With HSE, we obtain for a neutral H interstitial in Sr5Sn3 (space group Fmmm) (32-atom cell) a calculated gap between filled and empty levels of 0.000 eV.

Calculations on ordered Hg₀.₅Zn₀.₅Se (space group I4̄2d, no. 122) with GGA-PBEsol yield a calculated gap between filled and empty levels of 0.016 eV.